First-principles data

* Zn2TiO4 (space group P4122): HSE theoretical electronic band gap 4.2 eV; vs experiment: Zn2TiO4 (cubic inverse spinel, Fd-3m): optical gap 3.56 eV (direct Tauc plot, phase assigned within multiphase powder, diffuse reflectance Tauc plot)
* Pb2Ca7Ge7F48 (space group R3): r²SCAN theoretical electronic band gap 3.7 eV
* Hg2CaO2 (space group C2/m): HSE theoretical electronic band gap 2.5 eV
* WReC (space group P63mc): r²SCAN theoretical electronic band gap 0.0 eV
* Pt2SbP7F24 (space group R3m): HSE06+D3 theoretical electronic band gap 5.2 eV
* GaMg2LiTe4 (space group I-42m): HSE theoretical electronic band gap 2.7 eV
* Cs2LiAlAsP (space group C2/m): HSE theoretical electronic band gap 2.2 eV
* Y4Na5Si4O17 (space group I-4): r²SCAN theoretical electronic band gap 1.4 eV